First-principles data

Crystal & Symmetry & Case & Theory & Remark & DOS at E_F [states/(eV atom)] \\
\hline
ruthenium aluminide (RuAl) & Pm-3m, #221 & randomly distributed Ar_Ru substitutional defects, c = 2.8/100 per lattice site, or 6% relative to Ru sites only & GGA-PBEsol & - & 0.75 \\
aluminum (Al) & Fm-3m, #225 & randomly distributed Hf_Al substitutional defects, concentration of 2.9 per 100 host sites & GGA-PBEsol & - & 0.42 \\
hafnium mononitride (HfN) & Fm-3m, #225 & suspended (100)-oriented film, 0.23 nm in thickness,, 1-atomic-layer slab & PBEsol + non-self-consistent spin-orbit coupling on rescaled r2SCAN geometries & functionals differ widely on its moments & 0.791 \\
rhodium silicide (RhSi) & P2₁3, #198 & unsupported nanowire of diameter 1.3 nm with its axis along [111], made, modeled as a periodic Rh₄₂Si₄₂ cell of 84 atoms & RPBE on rescaled r2SCAN geometries & partly reconstructed from the ideal cut & 0.453 \\